{"compound": "Pt2Si", "space_group": "I4/mmm", "system": "free-standing 1.89 nm thick (001) film, 13 atomic layers, both faces Si-terminated", "method": "PBEsol on rescaled r2SCAN geometries", "remark": "not checked against measurements", "E − E_bulk per atom (0 K, μ of excess atoms set to that of diamond-cubic Si) [eV/atom]": 0.115, "surface energy per nominal area at 0 K (excess atoms referenced to diamond-cubic Si) [J m-2]": 1.13}